Compound  Case  Functional  Remark  Result
reaction Al(N(CH3)2)(C2H5)* → Al(N(CH3)2)* + C2H5* on Al-terminated γ-TiAl(110)  -  harmonic transition-state theory on optB88-vdW//rev-vdW-DF2  the same calculation in rev-vdW-DF2 missed its lab check on barriers  log10 of the rate constant of the forward reaction in s⁻¹ at 200 °C 4.7; log10 of the rate constant of the forward reaction in s⁻¹ at 300 °C 6.3; log10 of the rate constant of the forward reaction in s⁻¹ at 400 °C 7.4; common logarithm of the rate constant of the back reaction in s⁻¹ per site, at 300 °C and unit coverages 13.1
H-passivated Si(100)-2×1 with each dimer atom bonded to one H  Si3H8 adsorbed, 10 Pa gas pressure, 1.18 nm² cell  transition-state theory on optB88-vdW//r2SCAN+rVV10  not checked against measurements  log10 θ$_{eq}$ of the intact molecule at 250 °C, neglecting reactions -7.9
In-Ga-Zn oxide (amorphous, 2:3:1 metal atomic ratio)  O atom (bonded to 1 In and 2 Ga; to 1 In, 2 Ga and 1 Zn without the defect; 2.12 Å from the defect) at an O vacancy (charge +2; the missing O was bonded to 1 In and 2 Ga; nearest metals In at 2.1 Å, Ga at 2.3 Å, Ga at 2.5 Å, Ga at 2.6 Å and Ga at 3.5 Å)  HSE06 on r2SCAN geometries  such values missed their lab check; a learned potential made the glass  ¹⁷O quadrupolar coupling constant C_Q 3.98 MHz
gas-phase EI fragmentation HNSi + e⁻ → [NH]⁺ + Si + 2e⁻  parent molecule: iminosilylene  PBE0-D3(BJ)//ωB97X-D3(BJ)  not checked against measurements; a ground state's spin is unsure  thermochemical onset at 0 K 19.95 eV